First-principles data

| formula | case | method | remark | energy relative to the bulk β (C2/m) phase and free H2O at 0 K [meV per cation] | energy of the crystal that it was cut from relative to the bulk β (C2/m) phase [meV per cation] |
|---|---|---|---|---|---|
| unsupported (011̄2) slab of corundum-type α-Ga₂O₃ (space group R3̄c) containing 8 cation layers | indexed with a = 5.0 Å, b = 5.0 Å, c = 13.4 Å, coverage of 1 H₂O per 27 Å² on each surface | PBEsol on r2SCAN+rVV10 geometries | not checked against measurements | 142.7 | 24.7 |